MgZn2N2 (P-3m1) by HSE06 with spin–orbit coupling -> undoped Seebeck coefficient at 900 K -601 μV/K
CdGaSbS (R3m) by r²SCAN with spin–orbit coupling (remark: The undoped crystal's own electrons and holes change the coefficient by 10 μV/K or more up to 10¹⁸ per cm³ at 600 K and up to 10¹⁹ at 900 K, and the second set's often at heavier doping and lower temperature too. Those values hang on the gap, and on giving electrons and holes the same relaxation time. r2SCAN usually makes a gap too narrow. HSE06 gives these bands a gap of 0.68 eV) -> undoped Seebeck coefficient at room temperature -52 μV/K, undoped Seebeck coefficient at 600 K -51 μV/K, undoped Seebeck coefficient at 900 K -52 μV/K
BaSi2P2 (P42mc) by r²SCAN with spin–orbit coupling (remark: The undoped crystal's own electrons and holes change the coefficient by 10 μV/K or more up to 10¹⁸ per cm³ at 900 K, and the second set's often at heavier doping and lower temperature too. Those values hang on the gap, and on giving electrons and holes the same relaxation time. r2SCAN usually makes a gap too narrow. HSE06 gives these bands a gap of 1.33 eV) -> Seebeck coefficient Sa of the undoped material at 600 K -34 μV/K, Seebeck coefficient Sa of the undoped material at 900 K -65 μV/K, intrinsic c-axis thermopower at 600 K 497 μV/K, intrinsic c-axis thermopower at 900 K 316 μV/K
Y2CH2 (P-3m1) by HSE06 with spin–orbit coupling -> undoped Seebeck coefficient at room temperature -32 μV/K, undoped Seebeck coefficient at 600 K -37 μV/K, undoped Seebeck coefficient at 900 K -37 μV/K